At the DFT-r2SCAN level, CsKLiNaTe$_2$ (Pmm2) shows a density of 3.505 g/cm³, a mean distance to the nearest neighbour of 3.260 Å, a mean distance from Na to its 4 nearest neighbours of 3.033 Å and a mean distance from Li to its 4 nearest neighbours of 3.033 Å.